DFT results

r2SCAN gives a (0 0 1)-oriented surface of Au4Cu4Ge [I4/mmm] (7.5 Å thick) a surface energy σ of 1.11 J/m^2.